According to r2SCAN+rVV10, Cl6HfIn2 [Fm-3m] has a volume of 26.9 Å³ per atom.
According to PBEsol, Hf2Mg3S8Ta2 [P2/m] has a magnetic moment of 0.00 μB per atom.
According to r2SCAN, Mn2Na3O6Sb [C2/m] has a largest atomic moment of 4.21 μB, a magnetisation of 0.00 T and a lead of parallel spins over the best other order of -29 meV per magnetic atom.
According to r2SCAN, AgCl3Ni [R3c] has a magnetic moment of 0.00 μB per atom.